Computed values

compound, space group, method, static dielectric constant
LiNaK2S2, P-4m2, DFT (PBEsol), 10